At the r2SCAN+rVV10 level, tricarbonyl(trimethylenemethane)ruthenium adsorbed on a full inhibitor layer of bis(dimethylamino)dimethylsilane (bound by SiMe2(NMe2)2 + H* → SiC4H12N* + C2H7N; 1.7 per nm²) on amorphous HfO<sub>2</sub> surface with an OH density of 6.7 nm⁻² (1.19 nm² surface unit cell) (remark: one patch of a glass that a learned potential made) shows a closest H···Hf contact, H of the molecule to Hf of the surface of 3.22 angstrom, a height of the precursor's Ru relative to the undisturbed layer's topmost non-H atom of 0.1 angstrom and a Bader charge of the adsorbate of -0.02 e.